Simulation summary

trigonal Ta4V2C3 in P3m1, #156, neutral vanadium self-interstitial, calculated in a cell of 36 atoms by r2SCAN meta-GGA => average DOS within approximately ±0.4 eV of the Fermi level 0.402 states/eV per atom
Zr2PtNi2 in P4/mbm, Pd substituting for Pt, 1 in 6 by HSE06 hybrid DFT => average DOS within approximately ±0.4 eV of the Fermi level 0.469 states/eV per atom
orthorhombic NbMo2Si6 in C222, #21 by GAM => average DOS within approximately ±0.4 eV of the Fermi level 0.277 states/eV per atom
tetragonal Zr5Te4 in I4/m, #87, point defect Cl_Te, 1 in every 12 substituted by r2SCAN meta-GGA => lattice parameter a 10.84 Å, c 3.837 Å, doped-site bond distance d_avg, averaged over the 6 nearest neighbours 2.826 Å, ΔV/V (per-atom volumes) -1.598 %
trigonal HfZrSbAs in P-3m1, #164, point defect Zn_As (next to 6 Zr), 1 in every 8 substituted by r2SCAN meta-GGA => average DOS within approximately ±0.4 eV of the Fermi level 0.396 states/eV per atom
BaCaSn, slab cut parallel to the (001) plane, ca. 10 Å thick, outermost barium exchanged for magnesium by MVS => E_vac − E_CBM 2.8 eV
monoclinic VAu in P21/m, #11, (010)-oriented surface, 5.5 Å thick layer by HSE06 hybrid DFT => work function Φ 4.1 eV
NbRuAl2 in P4/mmm by PET-OMAD-S (machine-learned potential) => bulk modulus 165 GPa
rhombohedral BaPtAl2 in R3m, #160, point defect V_Al⁰ (site 2 of 2), 32-atom cell, chemical potentials of the pure elements by r2SCAN meta-GGA (remark: doubtful) => E_form 1.1 eV
NaReF6 in Fm-3m, Cr substituting for Re, 1 in 4 by GGA-PBEsol => substitution energy -1.1 eV
orthorhombic GaAlBN3 in Cmc21, #36, point defect Al_B⁰, calculated in a cell of 24 atoms by HSE06 hybrid DFT => mean radial shift ⟨Δr⟩ of the defect's first neighbours (negative if inward) 0.183 Å, maximum host-atom displacement 0.221 Å
orthorhombic ZrNiSi in Pnma, #62 by HSE06 hybrid DFT => average DOS within approximately ±0.4 eV of the Fermi level 0.233 states/eV per atom
monoclinic CuAlSTe in Cc, #9 by PET-OMat-S (machine-learned potential) => E_form -0.5 eV per atom
tetragonal Nb3IrPt2 in P4/mmm, #123, (101)-oriented surface, 8.2 Å thick layer by r2SCAN meta-GGA => average DOS within approximately ±0.2 eV of the Fermi level 0.864 states/eV per atom
monoclinic HfTa3V4C8 in Pm, #6, point defect Nb_V (site 2 of 4), 1 in every 8 substituted by GGA-PBEsol => average DOS within approximately ±0.4 eV of the Fermi level 0.409 states/eV per atom
trigonal Ti2MnTe6 in P-3m1, #164, point defect Ti_Mn⁰, 36-atom cell, chemical potentials of the pure elements by SevenNet-0 (machine-learned potential) (remark: doubtful: it includes the strain energy of another functional's geometry) => E_form -2.1 eV
hexagonal Co3Ni in P63/mmc, #194, point defect V_Co⁰, calculated in a cell of 24 atoms by vdW-DF-cx => average DOS within approximately ±0.4 eV of the Fermi level 0.991 states/eV per atom, spin polarisation in the vicinity of the Fermi level -55.23 %, cell spin magnetic moment 31.35 Bohr magnetons, largest single-site spin moment (m_max) 1.659 Bohr magnetons
tetragonal YFeIrSi2 in I-4m2, #119, (100)-oriented surface, 8.0 Å thick layer by N12 (remark: doubtful: it includes the strain energy of another functional's geometry) => surface energy 2.6 J/m2
HfNb2TiO8 in Cmm2, (100) surface, 10.1 Å film by r2SCAN meta-GGA => ⟨dNN⟩ 1.946 Å, slab thickness between the outermost nuclei 9.330 Å, closest atom–atom distance 1.816 Å
monoclinic Hf3ZrSe6Te2 in P2/m, #10, point defect Hf_Te⁰, 24-atom cell, chemical potentials of the pure elements by PET-OMat-S (machine-learned potential) (remark: doubtful: it includes the strain energy of another functional's geometry) => E_form 2.9 eV
rhombohedral CdAlAsSe in R3m, #160, point defect Hg_Al, 1 in every 7 substituted by r2SCAN meta-GGA => lattice parameter a 4.138 Å, c 20.91 Å, doped-site bond distance d_avg, averaged over the 4 nearest neighbours 2.668 Å, ΔV/V (per-atom volumes) 1.743 %
tetragonal AgCuHgGeTe4 in I-4, #82, point defect V_Ag⁰, calculated in a cell of 32 atoms by HSE06 hybrid DFT => calculated maximum gap around the Fermi energy 0.320 eV, calculated ε(lowest unoccupied) − ε(highest occupied) 0.000 eV
Li2PdBr6 in P-31m by SevenNet-l3i5+D3(BJ) (machine-learned potential) => bulk modulus 18 GPa
rhombohedral Ag3TeSe3Br in R3m, #160, point defect P_Se, 1 in every 12 substituted by r2SCAN+D4 => cell spin magnetic moment 1 Bohr magnetons, largest single-site spin moment (m_max) 0.307 Bohr magnetons
monoclinic Al6P3AsSb2 in Pm, #6 by PBEsol0 => calculated maximum gap around the Fermi energy 1.966 eV, calculated ε(lowest unoccupied) − ε(highest occupied) 1.966 eV
Sn4PtS5Se5 in Cm, sheet, 2 layers by rSCAN => calculated smallest direct gap 1.161 eV
orthorhombic PtAu in Cmmm, #65, (100)-oriented surface, 5.6 Å thick layer by EV93 => work function Φ 4.4 eV
tetragonal HfTiFe2Ir2Ga2 in P-4m2, #115, point defect Hf_Fe⁰, calculated in a cell of 32 atoms by GGA-PBEsol => mean radial shift ⟨Δr⟩ of the defect's first neighbours (negative if inward) 0.051 Å, maximum host-atom displacement 0.133 Å
Ba2Ir2BGe2 in C2/m, (010) surface, 8.6 Å film by r2SCAN meta-GGA => average DOS within approximately ±0.2 eV of the Fermi level 0.450 states/eV per atom
B2 TiRu in Pm-3m, #221, (110)-oriented surface, 10.8 Å thick layer by PET-OMAD-S (machine-learned potential) => surface energy 2.6 J/m2
antiperovskite Ti3InN, point defect Fe_In, 1 in every 8 substituted by SOGGA (remark: doubtful: the moment doesn't fit the electron count, so bands are partly filled on this k-mesh) => calculated ε(lowest unoccupied) − ε(highest occupied) 0.000 eV
orthorhombic RuPd5GeSi2 in Amm2, #38 by r2SCAN meta-GGA => calculated electronic band gap 0.0 eV